Hf2ZrNiPd3As4 in Pm; r2SCAN; mean Bader charge on hafnium atoms 1.74 e; mean Bader charge on zirconium atoms 1.63 e; mean Bader charge on nickel atoms -0.17 e; mean Bader charge on palladium atoms -0.48 e; mean Bader charge on arsenic atoms -0.88 e
tetragonal nickel zinc telluride Ni5ZnTe in #123; r2SCAN; Fermi-level density of states g(EF) in the presence of SOC 0.38 per eV per atom
orthorhombic yttrium hafnium fluoride YHf2F11 in #72; r2SCAN + SOC; VB spin splitting 0.00 meV; spin-splitting coefficient αVB 0.00 eV Å; spin-splitting energy ΔE (CB) 0.00 meV; linear spin-splitting coefficient of the conduction band 0.00 eV Å
Ba4PdAu in C2/c; r2SCAN+rVV10; net spin magnetisation including spin-orbit coupling 0.05 μB per formula unit
orthorhombic F5OSrV in #57; r2SCAN; band gap pressure coefficient -25.8 meV/GPa; theoretical volume deformation potential of the band gap aV 1.07 eV; theoretical dE_g^dir/d ln V 1.00 eV; K 41.4 GPa
Sb3O4F in P2/c; HSE06; theoretical min. direct gap 3.93 eV; theoretical band gap with SOC 3.69 eV; theoretical minimum vertical band gap in the presence of SOC 3.90 eV
RaTcO3 in P63/mmc; r2SCAN; me* (∥ ab) 9.5 m_e; electron effective mass along the c axis 0.66 m_e
monoclinic Fe3O14P4Sr in #14; HSE06; theoretical min. direct gap 4.01 eV
rhombohedral Sc-Cu compound Sc2Cu7 in #166; r2SCAN; resistivity–mean free path product along the worst axis 14.3 ×10⁻¹⁶ Ω m²
trigonal rubidium lithium technetium chloride RbLiTcCl6 in #163; r2SCAN+rVV10 shifted to the HSE06 gap; photon energy hν at the 1 per micron onset of direct absorption 3.41 eV; theoretical excess of the optical onset over the energy gap 0.10 eV; photon energy hν at the 10 per micron onset of direct absorption 4.11 eV; α_dir(589 nm) 0.00 per μm; ideal solar conversion efficiency of a 0.5 micron thick PV cell without phonon-assisted absorption 1.3 %
BaSbAs in Amm2; r2SCAN+rVV10; mean Bader charge on barium atoms 1.30 e; mean Bader charge on antimony atoms -0.52 e; mean Bader charge on arsenic atoms -0.79 e
hexagonal strontium iron chromium oxide SrFe3Cr9O19 in #194; r2SCAN+U; hull distance 0.0 meV per atom; density 5.10 g/cm3